First-principles data

With LAK on r2SCAN geometries, we obtain for an In atom (bonded to 5 O at 2.09 to 2.20 Å) in low-density amorphous InGaZnO4 (5.24 g/cm³) (defect-free quenched configuration #5) (remark: such values missed their lab check, which had only other elements; a learned potential made the glass) an indium-115 quadrupolar coupling C_Q of -220 MHz.